{"formula": "KNi2P2", "sg": "I4/mmm", "xc": "DFT (PBE)", "magnetic moment [μB per atom]": 0.00}
{"formula": "Na2MgBeH6", "sg": "Fm-3m", "xc": "r2SCAN meta-GGA", "formation energy [eV per atom]": -0.18}
{"formula": "Cd3Zn3(BO3)4", "sg": "R3", "xc": "r2SCAN+U, scaled to measurement", "energy of Mn²⁺'s emission from r2SCAN+U [eV]": 1.84}
{"formula": "CuAlO2, doped with 10^15 cm⁻³ Li, grown at 1100 °C with anion share 1 and copper share 0.5", "xc": "VASP (PBEsol)", "remark": "in holes, at the solubility limit", "log10 of the doping limit per cm³": 20.20}